hexagonal MgZr3C2 (space group P63/mmc), neutral magnesium-on-zirconium antisite (6-fold site), simulation box of 36 atoms by HSE06 hybrid DFT -> electronic density of states near the Fermi level (within about 0.4 eV) 0.444 states/eV per atom
triclinic TiNb4TaC6 (space group P1), neutral carbon monovacancy (next to 5 Nb and 1 Ti), simulation box of 36 atoms by r2SCAN meta-GGA -> electronic density of states near the Fermi level (within about 0.4 eV) 0.322 states/eV per atom
ζ′-Au5Sn, gallium dopant on a gold site (next to 9 Au and 3 Sn), 1 of 20 replaced by DFT (PBEsol) (remark: doubtful) -> electronic density of states near the Fermi level (within about 0.4 eV) 0.269 states/eV per atom
trigonal Ni3Au3InSn5 (space group P3m1), neutral nickel monovacancy (site 1 of 3), simulation box of 36 atoms by HSE06 hybrid DFT -> electronic density of states near the Fermi level (within about 0.4 eV) 0.356 states/eV per atom
orthorhombic Sc3PtC (space group Imma), neutral scandium monovacancy (15-fold site), simulation box of 30 atoms by HSE06 hybrid DFT -> electronic density of states near the Fermi level (within about 0.4 eV) 0.523 states/eV per atom
Co5B2P (space group Fmmm), Ru substituting for Co (4-fold site), 1 in 20 by HSE06 hybrid DFT -> electronic density of states near the Fermi level (within about 0.4 eV) 0.193 states/eV per atom, spin polarisation in the vicinity of the Fermi level 15.96 %, maximum site-projected spin moment 1.666 μ_B
monoclinic Ca2CrPO7 (space group Cm), neutral interstitial fluorine, simulation box of 33 atoms by DFT (PBEsol) -> electronic density of states near the Fermi level (within about 0.4 eV) 0.218 states/eV per atom, spin polarisation in the vicinity of the Fermi level 84.54 %, net μ_spin per cell 2 μ_B, maximum site-projected spin moment 0.590 μ_B
tetragonal CaSi3 (space group I4/mmm) by GAM -> electronic density of states near the Fermi level (within about 0.4 eV) 0.342 states/eV per atom
IrRh4 (space group R-3m), Pd substituting for Rh (next to 3 Ir and 9 Rh), 1 in 28 by r2SCAN meta-GGA -> electronic density of states near the Fermi level (within about 0.4 eV) 1.247 states/eV per atom
monoclinic RuRh2Pt6 (space group C2/m), neutral platinum monovacancy (next to 6 Pt, 5 Rh and 1 Ru), simulation box of 36 atoms by SCAN+rVV10 -> electronic density of states near the Fermi level (within about 0.4 eV) 1.329 states/eV per atom
orthorhombic Ru2BC3 (space group Fmm2) by DFT (PBEsol) -> electronic density of states near the Fermi level (within about 0.4 eV) 0.556 states/eV per atom, G_H 130.1 GPa, isotropic Young's modulus in the Voigt–Reuss–Hill (VRH) scheme 339.4 GPa, max. Γ phonon freq. (computed cell) 1312 1/cm, Poisson's ratio (Voigt–Reuss–Hill average) 0.304, polycrystalline longitudinal elastic wave velocity v_l 7.635 km s⁻¹
tetragonal HfCrAuSi2 (space group I-4m2) by SOGGA -> electronic density of states near the Fermi level (within about 0.4 eV) 0.707 states/eV per atom, spin polarisation in the vicinity of the Fermi level -27.31 %, maximum site-projected spin moment 2.059 μ_B
ScTeSe (space group Cmcm) by DFT (PBEsol) -> electronic density of states near the Fermi level (within about 0.4 eV) 0.321 states/eV per atom, G_H 19.99 GPa, isotropic Young's modulus in the Voigt–Reuss–Hill (VRH) scheme 52.37 GPa, Poisson's ratio (Voigt–Reuss–Hill average) 0.310
Pt3CuAl6 (space group P3m1), neutral Pt interstitial, 40-atom cell by r2SCAN meta-GGA -> electronic density of states near the Fermi level (within about 0.4 eV) 0.175 states/eV per atom
Sc3In2Al (space group P4/mmm), Cd substituting for In, 1 in 8 by mBEEF -> electronic density of states near the Fermi level (within about 0.4 eV) 0.746 states/eV per atom
Pt4Pd7Ni (space group P-3m1) by HSE06 hybrid DFT -> electronic density of states near the Fermi level (within about 0.4 eV) 0.652 states/eV per atom, spin polarisation in the vicinity of the Fermi level -44.28 %, maximum site-projected spin moment 1.365 μ_B
orthorhombic Sc3Au3ZnSn2 (space group Amm2) by DFT (PBEsol) -> electronic density of states near the Fermi level (within about 0.4 eV) 0.449 states/eV per atom
trigonal Ti3CrAl2C2 (space group P3m1), scandium dopant on a titanium site (site 3 of 3), 1 of 12 replaced by HSEsol+SOC -> electronic density of states near the Fermi level (within about 0.4 eV) 0.328 states/eV per atom
tetragonal Ba3Ir4Ge4 (space group I-42m), ruthenium dopant on an iridium site, 1 of 12 replaced by HSE06 hybrid DFT -> electronic density of states near the Fermi level (within about 0.4 eV) 0.469 states/eV per atom
orthorhombic K2Hf2Br5Cl (space group Amm2) by r2SCAN meta-GGA -> electronic density of states near the Fermi level (within about 0.4 eV) 0.369 states/eV per atom
tetragonal Sr2Ag4Zn3In (space group P-4m2) by rev-vdW-DF2 -> electronic density of states near the Fermi level (within about 0.4 eV) 0.470 states/eV per atom
LaCu4In (space group Cmmm) by r2SCAN meta-GGA -> electronic density of states near the Fermi level (within about 0.4 eV) 0.509 states/eV per atom
hexagonal Fe3Ge, lead dopant on a germanium site, x_Pb = 16.7% by DFT (PBEsol) -> electronic density of states near the Fermi level (within about 0.4 eV) 0.828 states/eV per atom, spin polarisation in the vicinity of the Fermi level -25.39 %, net μ_spin per cell 37.79 μ_B, maximum site-projected spin moment 2.164 μ_B
cubic Zr6InAl (space group Pm-3), neutral aluminum monovacancy, simulation box of 32 atoms by HISS -> electronic density of states near the Fermi level (within about 0.4 eV) 0.879 states/eV per atom